GGA-PBEsol predicts that Au₈OF₆ in R-3 has a lowest zone-center optical phonon frequency (negative if imaginary) of -116.0 cm-1.